First-principles data

Cu2GeO3 (space group P-1) by r2SCAN meta-GGA -> ρ 5.68 g/cm³, energy relative to the most stable decomposition products 96 meV per atom, E_coh per atom 4.44 eV/atom
KAcTe2 (space group R-3m) by r2SCAN+rVV10 -> ρ 5.31 g/cm³, energy relative to the most stable decomposition products -107 meV per atom, E_coh per atom 4.20 eV/atom
NiCu3Ga4Al4 (space group R-3m) by r2SCAN meta-GGA -> ρ 5.71 g/cm³, energy relative to the most stable decomposition products 28 meV per atom, E_coh per atom 3.73 eV/atom, DOS at the Fermi level 0.27 per eV per atom
CdGe6Te7 (space group R3m) by r2SCAN+rVV10 -> ρ 6.35 g/cm³, energy relative to the most stable decomposition products 56 meV per atom, E_coh per atom 3.16 eV/atom
YThBi3Te (space group P4/nmm), no spin by r2SCAN+rVV10 -> ρ 9.69 g/cm³, E_coh per atom 4.41 eV/atom, DOS at the Fermi level 0.228 per eV per atom
Sc3ZnAl7Ge (space group Cmcm) by r2SCAN meta-GGA -> ρ 3.73 g/cm³, energy relative to the most stable decomposition products 23 meV per atom, DOS at the Fermi level 0.28 per eV per atom
chalcopyrite silver indium disulfide (space group I-42d) by r2SCAN+rVV10 -> ρ 4.91 g/cm³, energy relative to the most stable decomposition products -10 meV per atom, E_coh per atom 3.55 eV/atom [measured: density 5 g/cm³ (chalcopyrite, X-ray)]
CsAg (space group Fm-3m) by r2SCAN+rVV10 -> ρ 3.87 g/cm³, energy relative to the most stable decomposition products 238 meV per atom, E_coh per atom 1.74 eV/atom